Relaxed structures from a DFT study of interstitial In near the interface of amorphous SiO2 on amorphous InGaZnO4 (model 2)

They can include metastable forms and reference structures, such as a clean host or a free molecule. Learned potentials proposed many of the starting structures, and made any amorphous part.

A periodic cell (Ga20In21O150Si35Zn20, charge +1), relaxed in r2SCAN:
246
Lattice="11 0 0 0 11 0 0 0 26.7144" pbc="T T T"
In 0.014 9.035 0.012
O 4.761 3.18 0.054
In 8.464 5.855 0.117
O 3.531 9.041 0.084
O 7.035 1.51 0.221
Zn 9.052 1.192 0.257
Zn 10.785 3.531 0.617
O 7.247 4.022 0.61
O 6.694 6.932 0.72
Zn 5.918 0.185 0.906
O 6.823 9.507 0.867
O 9.775 10.553 0.968
Ga 2.577 10.494 1.065
Zn 2.706 7.549 1.202
O 9.745 7.81 1.24
O 4.263 0.039 1.737
O 3.997 6.234 1.699
O 9.614 2.439 1.828
Zn 2.4 2.533 1.758
O 1.49 9.153 1.79
O 1.087 4.071 2.015
O 1.665 0.821 2.132
O 9.142 5.367 2.102
In 8.518 9.266 2.225
Zn 10.759 6.617 2.33
Zn 10.625 0.724 2.424
In 7.967 3.494 2.6
In 5.765 6.678 2.587
O 1.534 6.837 2.943
O 3.508 3.29 3.088
In 2.87 5.244 3.171
O 6.677 2.059 3.361
O 7.52 7.686 3.413
Ga 4.648 10.271 3.402
O 9.003 10.857 3.512
Ga 1.734 8.595 3.604
O 6.826 5.124 3.676
O 3.645 8.748 3.664
O 6.445 10.236 3.731
In 0.105 3.594 3.782
Ga 8.558 6.049 3.833
Zn 4.912 2.418 4.025
Zn 2.012 0.818 4.187
O 0.262 1.636 4.258
O 3.947 0.627 4.437
Ga 7.444 0.722 4.401
O 9.225 4.15 4.413
O 4.51 6.268 4.441
O 10.118 6.853 4.395
O 1.019 10.019 4.573
O 1.61 4.663 5.046
Zn 10.126 0.13 5.114
Zn 6.978 8.735 5.073
Ga 5.832 5.225 5.366
Ga 3.823 7.734 5.45
O 1.916 7.8 5.528
O 8.705 1.453 5.617
O 4.699 3.669 5.629
O 5.099 9.053 5.948
Ga 2.868 3.619 6.015
In 0.304 6.382 6.045
O 6.803 6.876 6.12
O 8.384 9.658 6.052
O 6.238 1.039 6.202
O 2.5 1.802 6.236
In 9.082 3.375 6.429
Ga 1.188 9.497 6.396
In 4.387 0.093 6.451
O 7.106 4.372 6.496
O 0.031 10.959 6.867
O 9.617 5.422 7.101
O 4.186 6.681 7.071
Zn 7.929 0.528 7.236
Ga 0.947 1.483 7.249
Zn 6.192 2.776 7.217
O 0.014 3.065 7.22
O 2.76 9.924 7.243
Ga 7.852 5.969 7.364
O 10.947 8.364 7.385
Zn 5.706 7.86 7.489
Ga 9.167 8.977 7.521
O 2.843 4.098 7.817
O 1.298 6.223 8.006
O 8.11 2.379 8.131
Ga 3.132 5.945 8.323
Zn 0.726 4.388 8.38
O 4.523 0.661 8.537
O 8.357 7.612 8.479
Zn 3.405 2.397 8.705
O 8.494 10.306 8.706
O 1.671 1.414 8.937
O 5.606 3.116 9.032
O 5.493 8.857 9.045
O 7.041 5.671 9.077
Ga 0.688 7.851 9.12
In 3.583 9.79 9.146
O 2.624 7.812 9.589
Ga 8.53 2.755 9.865
Ga 5.742 4.7 9.921
Zn 9.971 10.763 9.927
O 3.99 5.5 9.996
Ga 8.694 6.252 9.979
O 10.538 6.71 10.019
O 0.484 9.538 10.037
O 10.018 1.695 10.105
In 7.246 9.097 10.091
Ga 0.782 2.175 10.332
O 1.248 4.015 10.294
In 5.357 1.362 10.392
O 8.898 4.439 10.589
O 3.689 2.565 10.653
O 3.43 10.662 11.025
O 7.355 2.049 11.201
Ga 2.982 4.158 11.196
Ga 3.389 7.253 11.223
O 7.896 7.365 11.306
O 6.128 10.573 11.34
Zn 0.555 5.787 11.365
O 8.832 9.973 11.421
O 5.985 4.719 11.799
O 5.07 7.786 11.813
In 1.468 10.268 11.771
O 1.015 1.284 11.884
O 2.438 5.915 12.074
O 2.607 8.57 12.486
In 4.506 9.694 12.545
In 7.68 0.361 12.552
In 9.955 4.326 12.605
In 6.442 6.517 12.728
Zn 6.835 3.303 12.776
In 9.317 8.394 12.755
O 2.903 3.569 12.945
O 10.645 6.812 12.86
O 0.193 9.461 13.427
Zn 1.238 7.595 13.518
O 6.338 1.655 13.661
In 1.351 2.273 13.685
O 8.278 4.019 13.941
O 8.035 7.061 14.005
O 10.287 2.464 14.132
O 8.354 10.125 14.099
In 3.075 5.123 14.249
O 1.762 0.336 14.293
O 5.147 10.447 14.28
O 5.004 6.218 14.414
Si 5.335 0.957 14.77
Si 0.734 10.244 14.797
O 3.937 1.772 14.887
Si 9.229 3.238 15.076
O 2.009 6.691 15.122
O 1.977 3.508 15.329
Si 8.036 7.357 15.618
Si 8.989 10.093 15.605
O 10.451 10.776 15.613
O 1.466 9.139 15.726
Si 5.141 7.167 15.771
O 3.978 8.28 15.751
O 8.301 2.26 15.936
O 6.544 7.929 15.876
O 9.145 8.499 15.907
Si 3.211 2.702 15.991
O 9.998 4.31 16.049
Si 2.439 7.932 16.117
O 4.292 3.905 16.245
O 5.968 1.104 16.26
O 8.307 6.128 16.615
O 8.133 10.784 16.776
Si 7.456 1.243 16.862
O 4.972 6.234 17.074
O 2.698 1.881 17.247
Si 9.439 5.183 17.311
Si 4.893 4.697 17.528
O 2.354 7.609 17.672
O 6.322 4.116 17.904
O 10.464 6.104 18.172
O 0.547 0.736 18.343
O 7.456 1.825 18.366
O 8.832 4.132 18.368
Si 1.85 1.709 18.598
O 3.864 4.514 18.74
Si 7.469 3.394 18.787
O 1.326 3.119 19.191
Si 2.51 7.834 19.266
O 9.857 9.688 19.295
Si 10.785 0.006 19.584
O 2.894 0.986 19.602
O 2.993 9.324 19.642
Si 10.791 6.454 19.747
O 3.613 6.855 19.887
O 1.076 7.421 19.864
Si 3.812 5.29 20.171
O 9.844 1.08 20.367
O 7.256 3.576 20.355
O 0.066 5.038 20.509
O 9.624 7.343 20.46
Si 2.572 10.655 20.467
Si 1.207 3.883 20.622
Si 9.256 8.916 20.638
O 0.972 10.587 20.617
O 5.224 5.183 20.892
O 2.604 4.619 20.991
O 7.663 9.011 20.984
Si 6.413 4.311 21.52
O 0.967 2.739 21.741
Si 9.364 0.533 21.827
O 9.813 9.922 21.849
O 7.745 0.501 21.926
O 3.246 10.836 21.9
Si 7.191 9.982 22.229
O 5.596 9.883 22.292
O 5.738 3.117 22.357
O 7.311 5.328 22.354
O 10.037 1.448 22.969
Si 4.367 10.621 23.026
Si 0.463 2.203 23.176
O 8.766 7.364 23.346
O 9.64 4.975 23.409
Si 8.261 5.827 23.558
O 4.923 0.991 23.686
O 7.801 9.689 23.711
Si 5.277 2.559 23.768
O 1.395 1.184 24.048
O 0.487 3.447 24.19
O 3.728 9.742 24.209
O 3.914 3.304 24.282
O 0.979 5.963 24.284
Si 8.855 8.631 24.356
Si 10.803 4.862 24.495
O 6.454 2.879 24.844
O 10.302 9.131 24.792
O 3.29 7.218 24.853
O 7.599 5.61 24.984
Si 3.995 8.607 25.317
Si 2.067 6.319 25.424
O 5.601 8.396 25.401
Si 1.207 1.245 25.67
Si 3.453 3.489 25.81
O 8.168 8.164 25.78
O 2.708 4.903 26.012
O 10.269 4.894 26.048
O 10.8 1.84 26.205
O 2.393 2.302 26.315
O 1.514 10.773 26.258
Si 6.384 2.966 26.463
Si 6.737 8.27 26.518
O 1.313 7.144 26.593

A periodic cell (Ga20In21O150Si35Zn20, charge +2, net moment 1 μB), relaxed in r2SCAN:
246
Lattice="11 0 0 0 11 0 0 0 26.7144" pbc="T T T"
In 10.961 9.024 0.048
In 8.41 5.807 0.119
Zn 9.003 1.158 0.236
O 6.965 1.471 0.164
O 3.494 9.022 0.173
Zn 10.718 3.508 0.609
O 7.224 3.976 0.566
O 6.707 6.914 0.76
O 6.753 9.487 0.908
Zn 5.862 0.182 0.953
O 9.713 10.531 0.981
Ga 2.514 10.498 1.102
Zn 2.627 7.534 1.243
O 9.692 7.777 1.263
Zn 2.344 2.532 1.727
O 3.935 6.221 1.698
O 4.199 0.048 1.779
O 9.538 2.403 1.804
O 1.405 9.16 1.818
O 1.015 4.063 2.008
O 1.592 0.833 2.15
O 9.08 5.317 2.117
In 8.458 9.215 2.247
Zn 10.544 0.704 2.439
Zn 10.689 6.566 2.355
In 7.884 3.436 2.589
In 5.702 6.644 2.591
O 3.486 3.296 3.013
O 1.465 6.819 2.96
In 2.817 5.226 3.191
O 6.591 1.998 3.361
Ga 4.544 10.258 3.441
O 7.448 7.635 3.46
O 8.929 10.796 3.531
Ga 1.616 8.583 3.636
O 6.742 5.062 3.659
O 3.521 8.749 3.717
In 0.038 3.584 3.77
Ga 8.476 5.985 3.843
O 6.34 10.179 3.765
Zn 4.812 2.385 4.024
Zn 1.904 0.811 4.228
O 0.158 1.626 4.275
Ga 7.358 0.651 4.393
O 9.141 4.065 4.418
O 4.425 6.243 4.428
O 10.04 6.753 4.44
O 3.835 0.618 4.475
O 0.901 10.001 4.623
Zn 10.08 0.084 5.143
O 1.519 4.619 5.095
Zn 6.854 8.673 5.106
Ga 5.723 5.137 5.337
Ga 3.709 7.704 5.455
O 8.606 1.319 5.636
O 4.57 3.627 5.623
O 1.786 7.768 5.556
O 5.011 9 5.995
Ga 2.758 3.595 6.129
In 0.253 6.313 6.084
O 8.274 9.558 6.101
O 6.139 0.962 6.239
O 6.646 6.727 6.152
O 2.382 1.774 6.327
In 9.011 3.218 6.393
O 7.037 4.221 6.425
In 4.264 0.079 6.49
Ga 1.076 9.461 6.457
O 10.959 10.941 6.946
O 3.965 6.655 7.044
O 9.553 5.292 7.144
Zn 6.112 2.684 7.237
Zn 7.816 0.366 7.252
Ga 7.731 5.779 7.335
O 2.667 9.884 7.269
Ga 0.88 1.451 7.409
O 10.848 2.967 7.432
O 10.858 8.291 7.442
Zn 5.551 7.735 7.495
Ga 9.049 8.822 7.547
O 2.786 4.077 7.906
O 8.025 2.247 8.128
O 1.063 6.082 8.187
Ga 2.965 5.904 8.354
O 8.23 7.394 8.387
O 4.419 0.586 8.595
Zn 10.947 4.511 8.576
Zn 3.328 2.456 8.849
O 8.365 10.118 8.765
O 5.403 3.042 9.006
O 1.638 1.411 9.104
O 7.195 5.235 9.098
O 5.396 8.644 9.12
In 3.545 9.684 9.145
Ga 0.656 7.781 9.199
O 2.578 7.721 9.56
Ga 8.595 2.692 9.784
O 4.141 5.69 9.838
Ga 8.732 6.164 9.816
Ga 5.657 4.616 9.921
Zn 9.862 10.57 9.94
O 0.501 9.544 9.99
O 9.928 1.492 10.235
O 9.499 4.368 10.162
In 7.087 8.974 10.227
O 10.377 7.018 10.302
In 5.303 1.317 10.393
Ga 0.666 1.993 10.514
O 3.692 2.583 10.85
O 1.038 3.777 10.944
O 7.359 2.164 11.105
Ga 3.726 7.082 11.078
O 3.502 10.543 11.056
O 7.892 7.131 11.174
O 6.124 10.613 11.327
O 8.758 9.744 11.484
Ga 2.761 3.862 11.655
In 1.567 10.097 11.681
O 5.902 4.718 11.782
Zn 10.556 4.677 11.895
O 5.27 7.822 11.925
O 0.924 1.067 12.085
O 2.973 5.662 12.248
In 9.647 7.952 12.232
O 2.68 8.233 12.262
In 7.726 0.415 12.375
Zn 6.938 3.369 12.677
In 6.697 6.414 12.731
In 4.434 9.646 12.725
Zn 1.418 6.96 12.799
O 10.739 6.256 12.945
O 0.24 9.116 13.2
O 6.239 1.802 13.515
O 2.687 3.36 13.455
O 8.181 4.681 13.546
O 10.483 3.427 13.788
O 8.148 7.578 13.823
O 2.422 10.463 13.814
O 9.023 0.695 13.877
In 1.066 1.994 13.871
In 3.587 5.046 14.193
O 5.582 10.426 14.232
O 5.373 6.118 14.438
Si 1.118 9.758 14.428
Si 9.219 4.026 14.611
Si 5.647 0.943 14.757
O 0.211 10.983 15.071
O 4.157 1.48 15.219
Si 9.554 10.953 15.173
Si 8.115 8.119 15.338
O 8.976 9.466 15.386
O 8.32 3.04 15.523
O 2.207 6.099 15.511
O 3.957 8.04 15.519
O 1.372 8.629 15.563
Si 5.319 7.174 15.702
O 1.715 2.665 15.762
O 6.546 8.184 15.767
O 9.931 4.963 15.887
O 6.599 1.137 16.078
Si 2.499 7.626 16.105
Si 3.28 2.395 16.17
O 4.003 3.931 16.187
O 9.213 0.776 16.516
Si 7.989 1.825 16.541
O 8.738 7.166 16.483
In 1.06 4.591 16.694
O 5.191 6.196 16.989
Si 9.283 5.846 17.157
Si 4.718 4.735 17.472
O 3.157 1.875 17.672
O 2.55 7.629 17.697
O 5.911 3.838 17.996
O 8.206 5.023 17.992
O 7.983 2.378 18.058
O 10.532 6.188 18.157
O 0.748 0.744 18.418
Si 7.401 3.76 18.63
O 3.589 4.873 18.601
Si 2.019 1.711 18.812
O 1.392 3.171 19.205
Si 2.581 7.946 19.289
O 9.868 9.733 19.264
Si 10.835 0.023 19.584
O 3.008 9.462 19.586
Si 10.837 6.554 19.768
O 1.117 7.52 19.809
O 2.885 1.089 20.014
Si 3.791 5.426 20.145
O 3.638 7.019 20.056
O 7.416 3.814 20.227
O 9.894 1.121 20.328
O 9.647 7.407 20.445
O 0.117 5.111 20.459
O 5.268 5.164 20.643
Si 9.247 8.983 20.622
Si 2.542 10.627 20.625
Si 1.246 3.95 20.654
O 0.944 10.518 20.662
O 2.647 4.689 21
O 7.657 9.048 20.96
Si 6.475 4.425 21.417
O 0.962 2.811 21.747
Si 9.349 0.594 21.782
O 9.79 9.982 21.828
O 7.729 0.542 21.855
O 3.146 10.559 22.081
Si 7.191 10.024 22.216
O 5.814 3.238 22.272
O 7.27 5.491 22.29
O 5.599 9.89 22.306
O 10.001 1.522 22.922
Si 4.393 10.626 23.089
Si 0.43 2.25 23.178
O 9.58 5.019 23.39
O 8.754 7.434 23.353
O 4.908 1.099 23.472
Si 8.219 5.906 23.543
Si 5.292 2.645 23.666
O 7.807 9.765 23.698
O 1.351 1.214 24.028
O 3.922 3.367 24.202
O 0.442 3.497 24.178
O 0.904 6.015 24.275
Si 8.83 8.692 24.38
O 3.883 9.914 24.426
Si 10.74 4.902 24.489
O 6.452 2.885 24.778
O 3.174 7.348 24.807
O 10.278 9.182 24.819
O 7.546 5.666 24.958
Si 2.014 6.375 25.398
Si 3.972 8.636 25.4
O 5.548 8.283 25.463
Si 1.183 1.259 25.66
Si 3.433 3.53 25.736
O 8.127 8.223 25.789
O 2.708 4.96 25.924
O 10.21 4.894 26.04
O 10.762 1.835 26.183
O 2.357 2.356 26.258
O 1.509 10.797 26.26
Si 6.351 2.94 26.402
O 1.259 7.146 26.602
Si 6.709 8.252 26.555
O 4.736 3.194 26.688

A periodic cell (Ga20In21O150Si35Zn20, net moment 1 μB), relaxed in r2SCAN:
246
Lattice="11 0 0 0 11 0 0 0 26.7144" pbc="T T T"
O 6.966 1.431 0.136
In 8.389 5.782 0.115
In 10.977 9.009 0.082
Zn 9.004 1.132 0.238
O 3.503 9.024 0.171
O 7.234 3.937 0.523
Zn 10.699 3.497 0.626
O 6.688 6.9 0.748
O 6.776 9.48 0.916
Zn 5.897 0.185 1.039
O 9.725 10.517 0.991
Ga 2.526 10.499 1.121
Zn 2.637 7.533 1.258
O 9.701 7.767 1.282
Zn 2.325 2.529 1.748
O 3.938 6.212 1.69
O 4.208 0.032 1.8
O 9.508 2.378 1.777
O 1.414 9.155 1.818
O 0.994 4.047 2.019
O 9.055 5.298 2.102
O 1.597 0.826 2.158
In 8.469 9.2 2.275
Zn 10.677 6.537 2.376
Zn 10.535 0.707 2.456
In 7.87 3.413 2.585
In 5.695 6.64 2.6
O 1.466 6.812 2.941
O 3.53 3.31 2.954
In 2.822 5.221 3.198
O 6.577 1.958 3.33
O 7.448 7.615 3.46
Ga 4.541 10.235 3.466
O 8.918 10.794 3.537
O 6.724 5.04 3.647
Ga 1.605 8.568 3.646
O 3.512 8.729 3.701
In 0.044 3.597 3.815
Ga 8.463 5.956 3.849
O 6.343 10.162 3.753
Zn 4.801 2.371 4.014
O 0.136 1.618 4.25
Zn 1.892 0.807 4.268
Ga 7.336 0.642 4.424
O 9.115 4.048 4.404
O 4.419 6.235 4.425
O 10.042 6.719 4.423
O 3.835 0.607 4.482
O 0.89 9.995 4.621
O 1.536 4.621 5.08
Zn 6.861 8.656 5.117
Zn 10.063 0.071 5.152
Ga 5.711 5.121 5.339
Ga 3.699 7.694 5.457
O 1.776 7.762 5.541
O 8.607 1.321 5.641
O 4.556 3.612 5.598
O 5.008 8.992 5.966
Ga 2.754 3.588 6.131
In 0.236 6.314 6.108
O 6.638 6.713 6.139
O 8.285 9.548 6.098
O 6.153 0.945 6.22
O 2.342 1.77 6.28
In 9.004 3.222 6.404
O 7.018 4.208 6.426
In 4.275 0.061 6.5
Ga 1.067 9.459 6.465
O 10.955 10.944 6.941
O 3.959 6.65 7.035
O 9.533 5.287 7.134
Zn 7.833 0.365 7.276
Zn 6.117 2.664 7.261
Ga 7.713 5.772 7.344
O 2.669 9.865 7.256
Ga 0.868 1.458 7.407
O 10.858 2.988 7.407
O 10.854 8.288 7.442
Zn 5.547 7.729 7.492
Ga 9.039 8.814 7.566
O 2.791 4.076 7.897
O 8.022 2.247 8.128
O 1.06 6.074 8.186
Ga 2.961 5.908 8.359
O 8.205 7.384 8.382
O 4.402 0.598 8.577
Zn 10.944 4.504 8.61
O 8.368 10.11 8.777
Zn 3.327 2.466 8.861
O 5.393 3.037 9.012
O 1.637 1.415 9.088
O 7.185 5.224 9.103
O 5.411 8.706 9.068
Ga 0.659 7.781 9.219
In 3.533 9.685 9.153
O 2.574 7.722 9.56
Ga 8.587 2.697 9.795
O 4.151 5.714 9.816
Ga 8.72 6.16 9.825
Ga 5.64 4.614 9.932
O 0.514 9.546 10.011
Zn 9.861 10.555 9.97
O 9.924 1.487 10.204
O 9.497 4.37 10.155
O 10.356 7.023 10.278
In 7.064 8.949 10.263
In 5.268 1.298 10.412
Ga 0.662 1.977 10.511
O 3.673 2.592 10.852
O 1.023 3.769 10.918
O 7.347 2.168 11.101
Ga 3.697 7.072 11.103
O 3.518 10.569 11.053
O 7.902 7.126 11.193
O 6.133 10.606 11.334
O 8.774 9.736 11.511
Ga 2.741 3.877 11.658
In 1.59 10.082 11.713
O 5.857 4.727 11.79
Zn 10.583 4.712 11.898
O 5.296 7.826 11.874
O 0.901 1.056 12.082
O 2.96 5.666 12.223
In 9.677 7.946 12.249
O 2.716 8.248 12.294
In 7.734 0.423 12.372
Zn 6.895 3.368 12.665
In 4.455 9.638 12.725
In 6.703 6.417 12.751
O 10.764 6.287 12.926
Zn 1.483 6.995 13.107
O 0.304 9.069 13.288
O 6.255 1.785 13.519
O 2.648 3.384 13.455
O 8.101 4.729 13.495
O 9.059 0.797 13.831
In 0.988 2.061 13.843
O 10.417 3.514 13.769
O 2.461 10.492 13.8
O 8.167 7.595 13.865
In 3.594 5.059 14.176
O 5.647 10.399 14.227
O 5.349 6.208 14.439
Si 1.159 9.836 14.462
Si 9.145 4.118 14.586
Si 5.697 0.913 14.768
O 0.205 0.047 15.022
Si 9.562 0.04 15.13
O 2.225 6.419 15.103
O 4.231 1.444 15.255
O 8.905 9.591 15.334
O 8.243 3.075 15.443
Si 8.139 8.187 15.36
O 1.709 2.395 15.725
Si 5.325 7.21 15.742
O 4.044 8.195 15.657
O 1.447 8.86 15.719
O 9.714 5.086 15.834
O 6.591 8.164 15.854
Si 2.537 7.728 16.038
O 6.662 1.101 16.084
Si 3.252 2.323 16.136
O 3.926 3.913 16.157
O 9.275 0.88 16.48
Si 8.015 1.884 16.502
O 8.853 7.371 16.56
In 1.056 4.56 16.801
O 5.137 6.159 16.974
Si 9.196 5.934 17.142
Si 4.66 4.691 17.438
O 2.51 7.46 17.626
O 3.186 1.898 17.686
O 8.009 5.167 17.907
O 8.036 2.486 18.006
O 5.852 3.775 17.951
O 10.365 6.15 18.254
O 0.771 0.724 18.436
Si 7.353 3.831 18.557
O 3.598 4.821 18.631
Si 2.055 1.688 18.817
Si 2.54 7.875 19.193
O 1.426 3.116 19.281
O 9.876 9.721 19.301
O 2.951 9.409 19.455
Si 10.857 0.008 19.595
Si 10.801 6.517 19.792
O 1.088 7.478 19.758
O 2.927 1.013 19.997
O 3.609 7.008 20.017
Si 3.791 5.421 20.143
O 7.391 3.861 20.163
O 9.924 1.109 20.352
O 0.134 5.088 20.501
O 9.681 7.402 20.554
Si 2.558 10.543 20.561
Si 1.273 3.935 20.688
O 5.269 5.22 20.676
Si 9.281 8.975 20.667
O 0.96 10.48 20.669
O 2.667 4.689 21.034
O 7.689 9.044 20.999
Si 6.484 4.442 21.388
Si 9.376 0.593 21.805
O 0.997 2.807 21.796
O 7.753 0.54 21.885
O 9.816 9.986 21.869
O 3.19 10.397 22.003
O 5.829 3.248 22.244
O 7.313 5.477 22.27
O 5.644 9.862 22.349
Si 7.23 10.018 22.253
O 10.011 1.532 22.945
Si 4.39 10.59 23.052
Si 0.447 2.247 23.208
O 4.841 1.104 23.356
O 9.607 5.014 23.398
O 8.762 7.424 23.37
Si 8.238 5.89 23.539
Si 5.278 2.628 23.618
O 7.847 9.767 23.735
O 1.362 1.196 24.041
O 3.924 3.359 24.182
O 0.458 3.489 24.214
O 0.927 6.008 24.279
Si 8.852 8.672 24.407
O 3.881 9.926 24.416
Si 10.76 4.901 24.506
O 6.441 2.813 24.739
O 3.197 7.353 24.802
O 10.303 9.146 24.846
O 7.545 5.633 24.94
Si 2.041 6.374 25.398
Si 3.983 8.65 25.4
O 5.565 8.312 25.458
Si 1.195 1.25 25.675
Si 3.445 3.518 25.723
O 8.135 8.191 25.802
O 2.74 4.957 25.909
O 10.215 4.899 26.049
O 10.77 1.821 26.186
O 2.365 2.355 26.25
O 1.528 10.791 26.27
Si 6.359 2.897 26.367
O 1.284 7.14 26.599
Si 6.714 8.25 26.565
O 4.752 3.171 26.658

A periodic cell (Ga20In21O150Si35Zn20, charge +1), relaxed in r2SCAN:
246
Lattice="11 0 0 0 11 0 0 0 26.7144" pbc="T T T"
O 4.728 3.162 0.021
In 10.978 8.994 0.023
O 3.48 9.028 0.062
Zn 9.006 1.137 0.217
O 7.005 1.509 0.161
In 8.447 5.877 0.168
Zn 10.708 3.494 0.601
O 7.194 4.023 0.616
O 6.663 6.952 0.761
O 6.769 9.522 0.85
Zn 5.906 0.228 0.958
Ga 2.537 10.481 1.042
O 9.72 10.501 0.954
Zn 2.676 7.543 1.208
O 9.688 7.736 1.238
O 4.222 0.007 1.724
Zn 2.289 2.526 1.698
O 3.96 6.225 1.726
O 9.555 2.387 1.807
O 1.452 9.139 1.79
O 0.996 4.073 2.003
O 1.616 0.797 2.103
O 9.091 5.307 2.147
In 8.436 9.194 2.206
Zn 10.578 0.673 2.385
Zn 10.702 6.565 2.37
In 7.9 3.426 2.577
In 5.725 6.61 2.626
O 1.482 6.825 2.946
O 3.444 3.264 2.985
O 6.624 1.92 3.233
In 2.805 5.215 3.159
Ga 4.598 10.19 3.363
O 7.478 7.579 3.467
O 8.972 10.733 3.507
Ga 1.679 8.574 3.611
O 6.406 10.109 3.621
O 6.753 5.026 3.702
O 3.584 8.686 3.682
In 0.01 3.575 3.758
Zn 4.85 2.334 3.86
Ga 8.508 5.948 3.893
Zn 1.976 0.823 4.166
O 0.214 1.614 4.191
Ga 7.401 0.613 4.333
O 3.904 0.563 4.399
O 9.122 4.068 4.438
O 10.085 6.737 4.44
O 4.407 6.175 4.529
O 0.985 10.006 4.586
O 1.536 4.642 5.007
Zn 10.16 0.093 5.054
Zn 6.894 8.663 5.051
Ga 5.761 5.049 5.371
O 8.713 1.359 5.514
O 4.643 3.516 5.457
Ga 3.751 7.681 5.488
O 1.829 7.792 5.564
Ga 2.835 3.608 5.92
O 5.084 8.983 5.917
O 6.312 0.764 6.008
In 0.28 6.286 6.084
O 8.334 9.46 6.066
O 2.383 1.824 6.156
O 6.646 6.644 6.223
In 4.4 0.034 6.38
In 9.017 3.229 6.431
Ga 1.128 9.476 6.421
O 6.941 4.114 6.601
O 0.005 10.954 6.87
Zn 8.016 0.299 7.116
O 9.462 5.33 7.123
Ga 0.88 1.519 7.238
Zn 6.183 2.396 7.211
O 2.743 9.999 7.234
O 10.947 3.093 7.291
O 3.944 6.969 7.264
O 10.893 8.306 7.439
Ga 7.63 5.695 7.499
Zn 5.679 7.821 7.515
Ga 9.068 8.722 7.527
O 3.123 4.194 7.644
O 8.039 2.098 8.03
O 1.131 6.1 8.095
O 4.769 1.251 8.177
Ga 2.996 5.895 8.361
Zn 3.268 2.52 8.529
O 8.189 7.407 8.5
Zn 10.863 4.593 8.645
O 8.488 10.099 8.69
O 1.758 1.369 8.887
O 5.499 9.069 8.949
In 3.463 9.558 9.08
O 6.795 5.48 9.228
Ga 0.607 7.778 9.185
O 2.51 7.771 9.647
O 10.039 1.588 9.823
Ga 8.445 2.636 9.798
Zn 9.97 10.671 9.821
O 9.212 4.38 9.862
Ga 8.597 6.189 9.978
O 0.55 9.56 9.977
O 6.59 2.722 10.128
O 3.886 5.595 10.094
In 7.219 9.091 10.14
Ga 0.735 2.161 10.187
O 1.236 3.952 10.167
Ga 5.659 4.374 10.223
O 10.45 6.757 10.186
In 5.164 1.211 10.283
O 4.106 3.077 10.28
O 3.55 10.771 10.809
Ga 2.831 4.253 11.079
Ga 3.374 7.207 11.235
O 7.884 7.343 11.315
O 6.241 10.704 11.333
O 8.843 9.96 11.411
Zn 0.242 5.814 11.732
O 5.074 7.834 11.749
In 1.475 10.36 11.689
O 1.117 1.395 11.804
O 8.472 2.34 11.869
O 6.034 4.739 12.041
O 2.309 6.006 12.185
In 9.939 3.779 12.396
O 2.665 8.726 12.405
In 4.572 9.756 12.465
In 7.867 0.47 12.567
O 3.009 3.581 12.774
In 6.457 6.6 12.768
In 9.335 8.471 12.808
Zn 7.027 3.377 12.96
O 10.71 7.025 13.114
O 0.183 9.694 13.306
O 6.326 1.678 13.525
Zn 1.368 7.754 13.563
In 1.58 2.316 13.669
O 7.997 7.229 14.05
O 8.489 4.147 14.064
In 3.153 5.205 14.104
O 10.557 2.619 14.21
O 8.408 10.227 14.155
O 5.186 10.46 14.227
O 1.86 0.39 14.265
O 5.02 6.323 14.413
Si 5.412 0.976 14.692
Si 0.769 10.334 14.715
O 4 1.767 14.865
Si 9.452 3.374 15.149
O 2.13 6.718 15.13
O 2.259 3.654 15.266
O 1.491 9.119 15.515
O 10.536 10.826 15.621
Si 8.073 7.417 15.677
Si 9.054 10.178 15.658
Si 5.129 7.205 15.821
O 4.02 8.374 15.827
O 8.511 2.324 15.929
Si 3.371 2.732 16.006
O 9.149 8.587 15.977
O 6.13 1.153 16.132
O 6.563 7.871 16.052
Si 2.47 7.985 16.11
O 10.227 4.367 16.183
O 4.604 3.695 16.389
O 8.457 6.159 16.595
Si 7.571 1.368 16.827
O 8.255 10.906 16.85
O 4.775 6.202 17.027
O 2.631 1.939 17.171
Si 9.572 5.263 17.371
Si 4.96 4.708 17.587
O 2.255 7.801 17.676
O 6.46 4.467 18.049
O 10.554 6.215 18.236
O 0.541 0.782 18.333
O 7.422 2.019 18.293
O 8.948 4.218 18.43
Si 1.849 1.754 18.564
Si 7.542 3.55 18.824
O 3.915 4.443 18.773
O 1.342 3.155 19.197
Si 2.532 7.89 19.27
O 9.887 9.712 19.31
O 2.915 1.011 19.535
Si 10.797 0.048 19.582
O 3.052 9.352 19.705
Si 10.85 6.514 19.822
O 3.647 6.848 19.755
O 1.145 7.463 19.962
Si 3.832 5.304 20.154
O 9.836 1.114 20.354
O 7.315 3.629 20.403
O 0.087 5.074 20.549
O 9.674 7.39 20.529
Si 2.6 10.714 20.458
Si 1.226 3.916 20.631
O 0.998 10.648 20.606
Si 9.282 8.959 20.661
O 5.233 5.226 20.899
O 2.618 4.67 20.992
O 7.685 9.04 20.987
Si 6.403 4.333 21.537
O 0.99 2.768 21.747
Si 9.352 0.578 21.818
O 7.734 0.528 21.92
O 9.827 9.978 21.861
O 3.268 10.938 21.891
Si 7.189 10.006 22.226
O 5.697 3.115 22.323
O 5.592 9.9 22.277
O 7.247 5.341 22.43
O 10.012 1.511 22.951
Si 4.37 10.646 23.021
Si 0.453 2.23 23.169
O 9.59 4.968 23.437
O 8.728 7.368 23.373
Si 8.223 5.835 23.607
O 4.947 0.993 23.71
Si 5.258 2.572 23.75
O 7.791 9.712 23.709
O 1.362 1.183 24.028
O 0.471 3.459 24.201
O 3.715 9.744 24.18
O 3.877 3.293 24.255
O 0.927 5.972 24.289
Si 8.819 8.64 24.373
Si 10.763 4.862 24.511
O 6.433 2.937 24.813
O 3.236 7.224 24.822
O 10.274 9.119 24.806
O 7.578 5.635 25.043
Si 3.954 8.604 25.293
Si 2.032 6.317 25.415
O 5.555 8.361 25.395
Si 1.165 1.228 25.648
Si 3.418 3.48 25.784
O 8.121 8.191 25.795
O 2.687 4.902 25.992
O 10.234 4.889 26.065
O 10.752 1.81 26.184
O 1.477 10.758 26.236
O 2.343 2.301 26.29
Si 6.356 2.976 26.433
Si 6.683 8.27 26.522
O 1.288 7.129 26.6
